Computed values

When Ti3GeO8 (P2) is calculated with HSEsol, the theoretical widest DOS gap near the Fermi level E_F is 3.710 eV and the theoretical energy gap between occupied and unoccupied states is 3.710 eV. We ran r2SCAN meta-GGA on Ru incorporated on the Ti sublattice in ZrGa2-type TiAl2 (on 1 of 12 sublattice sites) and found that its substitution energy E_sub is 0.41 eV. We ran r2SCAN meta-GGA on rhombohedral Fe3Se4 (triiron tetraselenide) (R-3) and found that its N(E) within ~0.4 eV of E_F is 0.594 states/eV per atom, its spin polarization near E_F is -13.84 % and its max. atomic spin moment m_s is 1.974 μB. In the lab, Fe3Se4 (monoclinic, pseudo NiAs type, C2/m) shows an ordered moment of 2.89 μB (powder, for Fe, 4.2 K, Fe(1) site, 2(c), neutron diffraction). We ran HISS on an orthorhombic ordered Hf0.5Zr0.5AsS(100) slab (Imm2) (3.6-Å-thick slab) and found that its ionization potential is 3.95 eV. We ran HSE06 hybrid DFT on a tetragonal MgY2Sc(110) slab (P4mm) (12.4-Å-thick slab) and found that its N(E) within ~0.2 eV of E_F is 1.124 states/eV per atom. We ran HSE06 hybrid DFT on the (110) surface of V4MoIr5 (P4/mmm) (7.7 Å film) and found that its N(E) within ~0.2 eV of E_F is 0.792 states/eV per atom. We ran r2SCAN meta-GGA on a rhombohedral NaAcPo2(11-20) slab (R-3m) (4.8-Å-thick slab) and found that its EA is 2.62 eV. We ran HISS on a (100)-oriented film of BaSr8Ca4 (thickness ≈ 7 Å, indices referred to the ordered cell, Li substituted for the outermost Ca) and found that its theoretical energy gap is 0.00 eV.